CdClI (#11) (+1.2% uniaxial strain along [001]) was studied in HSE06+D3, where its calculated smallest direct gap equals 3.457 eV, its hole eff. mass (directional harmonic avg.) equals 0.715 m0, its E_strain equals 0.413 meV atom⁻¹ and its uniaxial stress (+ tensile, − compressive) equals 0.413 GPa.